First-principles data

According to DFT (PBE), magnesium phosphide (11-20) (P-3m1) (d_slab = 10.3 Å) has an ionization energy of 4.37 eV.

At the DFT-LDA level, Li-site Mg (12-fold site) in Li4CaN2 (I4_1/amd) (6.25% Mg doping) (remark: doubtful) shows a total magnetic moment per cell of 0.000 Bohr magnetons and a maximum site-projected spin moment of 0.000 Bohr magnetons.